First-principles data

| compound | space group | functional | remark | result |
|---|---|---|---|---|
| Nb₄CS₅ | C2/m | r2SCAN meta-GGA | - | stiffness coefficient c44 64.4 GPa; stiffness coefficient c55 48.2 GPa; stiffness coefficient c66 58.7 GPa; stiffness coefficient c15 8.7 GPa; stiffness coefficient c25 -11.3 GPa; stiffness coefficient c35 -18.7 GPa |
| Mg₂Zn₄Ga₃ | P-1 | r2SCAN meta-GGA | - | stiffness coefficient c45 0.2 GPa; stiffness coefficient c46 0.4 GPa; stiffness coefficient c56 3.9 GPa |
| AgNbO(SeO₃)₂ | Cmcm | r²SCAN+rVV10 | - | stiffness coefficient c44 58.3 GPa; stiffness coefficient c55 44.5 GPa; stiffness coefficient c66 34.5 GPa |
| C10H18Cu3N4O16P4 | P-1 | r²SCAN+rVV10 | - | stiffness coefficient c44 42.2 GPa; stiffness coefficient c55 15.5 GPa; stiffness coefficient c66 15.6 GPa; stiffness coefficient c14 -2.7 GPa; stiffness coefficient c15 7.2 GPa; stiffness coefficient c16 4.2 GPa |
| Ca₂In₂Ga | C2/m | r2SCAN meta-GGA | - | stiffness coefficient c11 84.5 GPa; stiffness coefficient c12 21.6 GPa; stiffness coefficient c13 22.7 GPa; stiffness coefficient c22 76.4 GPa; stiffness coefficient c23 35.1 GPa; stiffness coefficient c33 71.2 GPa |
| VCrP2 | Pmc21 | r2SCAN meta-GGA | - | stiffness coefficient c11 191 GPa; stiffness coefficient c12 56.8 GPa; stiffness coefficient c13 38.1 GPa; stiffness coefficient c22 232 GPa; stiffness coefficient c23 68.1 GPa; stiffness coefficient c33 195 GPa |
| K₂AgSbS₄ | Pnn2 | r²SCAN+rVV10 | - | stiffness coefficient c11 45.1 GPa; stiffness coefficient c12 21.5 GPa; stiffness coefficient c13 16.2 GPa; stiffness coefficient c22 43.5 GPa; stiffness coefficient c23 14.8 GPa; stiffness coefficient c33 39.6 GPa |
| TiRhPdAu | Pmmm | r2SCAN meta-GGA | - | stiffness coefficient c11 306 GPa; stiffness coefficient c12 183 GPa; stiffness coefficient c13 160 GPa; stiffness coefficient c22 305 GPa; stiffness coefficient c23 145 GPa; stiffness coefficient c33 301 GPa |
| MgAg₄ | I4/m | r2SCAN meta-GGA | - | stiffness coefficient c16 -16.4 GPa |
| Ag₂BiF₆ | C2/m | r2SCAN meta-GGA | elastically unstable | stiffness coefficient c44 12.7 GPa; stiffness coefficient c55 31.9 GPa; stiffness coefficient c66 -0.5 GPa; stiffness coefficient c15 2.6 GPa; stiffness coefficient c25 8.1 GPa; stiffness coefficient c35 -0.5 GPa |
| ZnIn₂Se₃S | P1 | r²SCAN+rVV10 | - | stiffness coefficient c45 0.1 GPa; stiffness coefficient c46 0.0 GPa; stiffness coefficient c56 0.0 GPa |
| H10B2N2 | Pc | r²SCAN+rVV10 | - | stiffness coefficient c46 -4.0 GPa |
| NiAl2S4 | Imma | r2SCAN meta-GGA | - | stiffness coefficient c44 21.7 GPa; stiffness coefficient c55 64.7 GPa; stiffness coefficient c66 28.5 GPa |
| La₃AgO | Cmcm | r²SCAN+rVV10 | - | stiffness coefficient c11 90.3 GPa; stiffness coefficient c12 42.5 GPa; stiffness coefficient c13 50.4 GPa; stiffness coefficient c22 81.4 GPa; stiffness coefficient c23 43.4 GPa; stiffness coefficient c33 95.5 GPa |
| C₄H₇CdIN₂OS₂ | P2₁/c | r²SCAN+rVV10 | - | stiffness coefficient c46 0.1 GPa |
| K2Se2O7 | C2/c | r2SCAN meta-GGA | - | stiffness coefficient c11 50.0 GPa; stiffness coefficient c12 13.2 GPa; stiffness coefficient c13 15.7 GPa; stiffness coefficient c22 51.5 GPa; stiffness coefficient c23 14.5 GPa; stiffness coefficient c33 51.6 GPa |